Q: What does BEEF-vdW on rescaled rev-vdW-DF2 geometries give for interstitially dissolved F in the subsurface region of CoSi(100) terminated by Co and Si (least strongly bound atom of the F adlayer (5.1 nm⁻², 4 per cell), lowest-energy site at a depth of 2.15 to 4.3 Å, other adatoms remaining on the surface) (remark: the same calculation in rev-vdW-DF2 missed its lab check on pure metals; metastable, as a structure with a displaced host atom lies lower)?
A: The energy relative to F on the surface is 5.66 eV.